compound & case & functional & remark & infrared intensity I$_{⊥}$ (per cell, field perpendicular to the surface plane) [km/mol] \\
\hline
Si(110) covered with hydrogen except at the reacting site & band of the Si-Si stretch of SiH2 bonded to two Si (mixed with the Si-Si stretch of SiH3 bonded to Si; motion of the slab's own bonds; one mode per cell) at the reacting site after the step Si2H6(g) → Si2H5* + H* (at two bonded surface atoms (bare Si and bare Si)), simulation cell of 1.3 nm² & r2SCAN+rVV10 & not checked against measurements; this method's intensities are noisy on Si and Ge, and weak ones by twofold or more; the product may have lower forms & 0.3 \\
α-cristobalite SiO$_{2}$(101) surface with 4.9 single silanol groups per nm² & band of the O-H stretch of OH bonded to Hf and Si (one mode per cell) at the reacting site after the step Hf-O-H* + SiH3(NiPr2) → Hf-O-SiH3* + HNiPr2 (earlier: HfCl4 binds at O-H and loses Cl as HCl, then H2O replaces the grafted group's Cl with OH, releasing HCl (three times)), simulation cell of 1.6 nm² & rev-vdW-DF2 & not checked against measurements; the product may have lower forms & 13 \\